Sn₅Pb₂Si₃ (space group #160) was studied in MN15-L, where its N(E) within ~0.2 eV of EF equals 0.310 states/eV per atom.
beta-ZrSi (space group Cmcm) was studied in HSE06, where its N(E) within ~0.2 eV of EF equals 0.209 states/eV per atom.
Within PBEsol, MgNiO₂ (space group #123) is found to have a N(E) within ~0.2 eV of EF of 0.420 states/eV per atom, a Fermi velocity averaged over the Fermi surface of 4.455 10⁵ m/s and a highest spin magnetic moment among all atomic sites of 0.072 μ_B.
Cu₂In (space group #139) was studied in HSE06, where its N(E) within ~0.2 eV of EF equals 0.176 states/eV per atom and its Fermi velocity averaged over the Fermi surface equals 14.87 10⁵ m/s.
Within rMS-RPBEl, C15b HfNi₅ (remark: doubtful: the cells may be in different spin or electronic states, so their differences needn't come from the stated change) is found to have a N(E) within ~0.2 eV of EF of 0.797 states/eV per atom.
LaRh2Pd4 (space group I4/mmm) was studied in HSE06, where its N(E) within ~0.2 eV of EF equals 0.625 states/eV per atom, its G_VRH equals 47.97 GPa, its E_Hill equals 130.5 GPa, its elastic constant C11 equals 195.8 GPa, its elastic constant C12 equals 154.3 GPa and its elastic constant C13 equals 111.6 GPa.
Within r2SCAN, W2AgRh (space group Pmm2) is found to have a N(E) within ~0.2 eV of EF of 0.645 states/eV per atom, a Fermi velocity averaged over the Fermi surface of 4.247 10⁵ m/s, an orientationally averaged unscreened plasma frequency of 4.950 eV and a mean ρ0 × λ over crystal directions of 9.936 10⁻¹⁶ Ω m².
V₅Ni (space group #10) ((001) plane strained biaxially by +1.5%, remaining dimensions unchanged) was studied in BEEF-vdW, where its N(E) within ~0.2 eV of EF equals 1.367 states/eV per atom, its strain energy equals 6.950 meV per atom and its mean in-plane normal stress in the tension-positive convention equals 5.728 GPa.